First-principles data

Task: estimate the DD-PBE0 on HSE06 geometries result for Hf_In–Oᵢ in InGaZnO₄ (P2/m, no. 10) (Ga and Zn ordered in rows, charge 0, spin 1/2, on the In site with 6 O at a mean 2.19 Å, about Cs symmetry, nucleus: Ga with 5 O at 1.87 to 2.16 Å, 4.45 Å from the atom with the most spin, mean of 2 alike) (remark: this charge is never the stable one).
Answer: quadrupole coupling eQVzz/h of ⁶⁹Ga 10.9 MHz and net spin on the atom (in its Voronoi cell) 0.000 electrons

Task: estimate the r²SCAN on HSE06 geometries result for the V_N defect in GaN (charge +2, spin 1/2, about C3v symmetry, nucleus: Ga with 4 N at 1.93 to 1.98 Å, 3.05 Å from the atom with the most spin, mean of 6 alike) (remark: this charge is never the stable one).
Answer: quadrupole coupling eQVzz/h of ⁶⁹Ga 12.5 MHz and net spin on the atom (in its Voronoi cell) 0.004 electrons

Q: What does PBEsol on HSE06 geometries give for the Cᵢ defect in beta-Ga₂O₃ (C2/m, no. 12) (charge +3, spin 1/2, about Cs symmetry, nucleus: Ga with 4 O at 1.79 to 1.96 Å, 2.68 Å from the atom with the most spin) (remark: this charge is never the stable one)?
A: The quadrupole coupling eQVzz/h of ⁶⁹Ga is 43.4 MHz and the net spin on the atom (in its Voronoi cell) is 0.021 electrons.

Q: What does r²SCAN on HSE06 geometries give for C_Si–Ga_Si in low quartz (SiO₂) (charge 0, spin 1/2, about C1 symmetry, nucleus: Ga with 4 O at 1.77 to 1.95 Å, part of the defect, 3.55 Å from the atom with the most spin)?
A: The quadrupole coupling eQVzz/h of ⁶⁹Ga is 51.8 MHz and the net spin on the atom (in its Voronoi cell) is 0.000 electrons.